First-principles data

Calculations on CdMn3Te4 in P-3m1 with PET-OMat-S (machine-learned potential) (remark: not the ground state) yield an elastic constant C44 of 9.11 GPa.